DFT results

| Formula | Symmetry | Functional | ΔE_f [eV per atom] |
|---|---|---|---|
| F6 Mn2 Sn1 | #162 | PBEsol | -2.21 |